Simulation summary

With DFT-r2SCAN, we obtain for the point defect V_Nb⁰ (site 1 of 2) in niobium gallium carbide (R3m) (relative to the pure elements, supercell of 28 atoms) an E_f of 3.56 eV.
Calculations on Li3Tl2Br5 (C2/m) with r2SCAN+SOC yield a directionally averaged hole effective mass (harmonic mean) of 0.700 m0.
Calculations on the (11-20) facet of MgCd2S2Te (P3m1) (10.6 Å thick film) with DFT (LDA) (remark: doubtful: it includes the strain energy of another functional's geometry) yield a surface energy σ of 0.40 J/m2.
Calculations on the (101) facet of MnPd4Al5 (P4/mmm) (11.8 Å thick film) with DFT (LDA) (remark: doubtful: it includes the strain energy of another functional's geometry) yield a surface energy σ of 2.31 J/m2.